Calculated properties

## hexagonal TlSc₄S₃ in P6₃/mmc, (101̄2) surface plane
r2SCAN results
surface energy: 0.97 J/m²